Ga$_2$AlB$_2$As$_5$ (space group Cm, No. 8) was studied in B3LYP, where its calculated lowest direct bandgap equals 1.881 eV.
BaP (space group Immm, No. 71) was studied in B1WC, where its atomic volume equals 33.8 Å³ per atom.
Hf2ZrSe3Te3 (space group P31m) was studied in DFT (LDA), where its DOS near E$_F$ (about ±0.4 eV) equals 0.290 states/eV per atom and its energy relative to the composition-weighted average of ZrSeTe and HfSeTe in their P3m1 forms equals -0.111 meV per atom.
Within SevenNet-0 (machine-learned potential), AgGeSiAsP2 (space group P1) (remark: doubtful: it relaxed to a cell whose proportions differ from the given one's by over 8%) is found to have a polycrystalline shear modulus in the Voigt-Reuss-Hill approximation of 17.76 GPa, an E$_{Hill}$ of 48.23 GPa, a highest Γ-point phonon frequency of the simulation cell of 408.1 1/cm, an energy relative to the composition-weighted average of AgGeSiP$_3$ and AgGeSiAs$_3$ in their Cm forms of -23.38 meV per atom, a VRH Poisson's ratio of 0.358 and an isotropic aggregate V$_P$ of 4.246 km s⁻¹.
Within DFT-r2SCAN, TaMoInC (space group P-6m2) is found to have a DOS near E$_F$ (about ±0.2 eV) of 0.475 states/eV per atom.
K$_2$TeBr$_4$I$_2$ (space group I4/m, No. 87) (+1.5% biaxial strain in the (001) plane) was studied in TPSSh, where its calculated lowest direct bandgap equals 2.741 eV.
Within DFT-PBEsol, ordered Sn$_{0.25}$Si$_{0.125}$Ge$_{0.625}$ (space group Cm, No. 8) is found to have a formation energy per atom of 0.04 eV atom⁻¹.
Within DFT-r2SCAN, AlSe (space group Fm-3m, No. 225) is found to have an atomic volume of 20.1 Å³ per atom.
Within DFT-PBEsol, Cd$_4$SnSe$_5$ (space group I4/mmm, No. 139) (+1% uniaxial strain along [110]) is found to have a lowest q = 0 optical phonon frequency ν$_{opt}$ (minus sign if imaginary) of 30.81 1/cm.
Within DFT-PBEsol, BaPBiO6 (space group P312) is found to have a lowest q = 0 optical phonon frequency ν$_{opt}$ (minus sign if imaginary) of 92.63 1/cm, an average high-frequency dielectric constant of 4.442, a static refractive index n(0) averaged over directions of 2.108 and a birefringence (n$_e$ − n$_o$) of -0.423.
Cs$_5$AgCl$_4$ (space group I4/mmm, No. 139) was studied in PET-MAD-S 1.6 (machine-learned potential) (remark: without LO-TO splitting), where its top zone-centre optical mode equals 140 1/cm.
Within HSE06@PBE, ordered Na$_2$Se$_{0.5}$S$_{0.5}$ (space group P4/mmm, No. 123) is found to have a calculated electronic band gap of 3.16 eV.
Y$_3$Cu$_2$Ag (space group P4/mmm, No. 123) (on the lattice of Y3Au2Ag) was studied in WC, where its DOS near E$_F$ (about ±0.2 eV) equals 0.603 states/eV per atom.
Within DFT-PBEsol, ordered Na$_{0.5}$Rb$_{0.5}$SrCl$_3$ (space group R3, No. 146) is found to have a lowest q = 0 optical phonon frequency ν$_{opt}$ (minus sign if imaginary) of 54.02 1/cm, an average high-frequency dielectric constant of 2.561, a static refractive index n(0) averaged over directions of 1.600 and a birefringence (n$_e$ − n$_o$) of -0.005.
YTl$_2$BiSe$_3$S (space group Pm, No. 6) was studied in DFT-PBEsol (remark: doubtful), where its low-frequency dielectric constant equals 42.5.
MgScZr (space group P3m1, No. 156) was studied in DFT-HSE06, where its calculated electronic band gap equals 0.00 eV.
Within DFT-r2SCAN, BaZnO$_2$ (space group P3$_1$21, No. 152) is found to have a lowest q = 0 optical phonon frequency ν$_{opt}$ (minus sign if imaginary) of 75.96 1/cm, an average high-frequency dielectric constant of 3.873, a static refractive index n(0) averaged over directions of 1.968 and a birefringence (n$_e$ − n$_o$) of 0.012.
Within DFT-PBEsol, MgAg2PbS4 (space group P-42m) (remark: without LO-TO splitting) is found to have a top zone-centre optical mode of 334 1/cm.
Bi$_3$SbTe$_6$ (space group Cm, No. 8) was studied in HSE06+D3(BJ), where its calculated electronic band gap equals 0.91 eV.
Within LAK, ordered FrBa$_{0.5}$Sr$_{0.5}$F$_3$ (space group Fm-3m, No. 225) (remark: doubtful: it includes the strain energy of another functional's geometry) is found to have an energy relative to the composition-weighted average of FrSrF$_3$ and FrBaF$_3$ in their Pm-3m forms of -2.235 meV per atom.
Within r2SCAN+D3(BJ)-ATM, MgZnPtO$_4$ (space group Imma, No. 74) is found to have an average high-frequency dielectric constant of 4.882 and a static refractive index n(0) averaged over directions of 2.209.
Within DFT-HSE06, CsPbSb (space group P3m1, No. 156) is found to have a calculated electronic band gap of 0.67 eV.
Within SOGGA, CdHg5S4Te2 (space group P3m1) (+3% uniaxial strain along [11-20]) (remark: without LO-TO splitting) is found to have a top zone-centre optical mode of 273 1/cm.
ordered CsLiCdTe$_{0.5}$Se$_{1.5}$ (space group C2, No. 5) was studied in DFT-PBEsol, where its harmonic average of the effective mass of holes over crystal directions equals 0.497 m_0, its polycrystalline shear modulus in the Voigt-Reuss-Hill approximation equals 13.53 GPa, its E$_{Hill}$ equals 33.94 GPa, its highest Γ-point phonon frequency of the simulation cell equals 326.5 1/cm, its energy relative to the composition-weighted average of CsLiCdTe$_2$ and CsLiCdSe$_2$ in their I-4m2 forms equals 7.262 meV per atom and its VRH Poisson's ratio equals 0.254.